corundum (aluminum(III) oxide), Ge–C complex (Ge_Al–C_Al), charge -1, spin 1/2, about C3 symmetry, nucleus: Al with 6 O at 1.84 to 2.00 Å, 4.4 Å from the atom with the most spin, mean of 3 alike
functional: r2SCAN on HSE06 geometries
remark: this charge is never the stable one
e²qQ/h of ²⁷Al: 3.07 MHz
atomic spin population (Voronoi partitioning): 0.002 electrons

wurtzite AlN in P63mc, Hf on Al's site next to S on N's site, charge +1, spin 1/2, about Cs symmetry, nucleus: Al with 4 N at 1.86 to 1.96 Å, 2.83 Å from the atom with the most spin
functional: DD-PBE0 on HSE06 geometries
e²qQ/h of ²⁷Al: -5.53 MHz
atomic spin population (Voronoi partitioning): 0.018 electrons